compound	symmetry	case	functional	remark	effective mass of electrons [m_e]
Po$_{3}$TeCl$_{4}$	Cm	-	r2SCAN+D3(BJ)-ATM	-	0.26
K$_{4}$CdAs$_{2}$	R$\bar{3}$m	under 6 GPa pressure	GGA-PBEsol	-	0.26
Na$_{2}$LiAlI$_{4}$	I4/mmm	-	GGA-PBEsol	-	0.19
monoclinic Ge2 S1 Se2 Sn2 Te1	#8	-	r²SCAN	doubtful: the gap is so narrow that the bands may be inverted	0.21